Computed values

N12 gives Zn₄SnGeO₈ (No. 12) an E_mix (ref. Zn₂GeO₄ and Zn₂SnO₄, both Imma) of -1.612 meV/atom.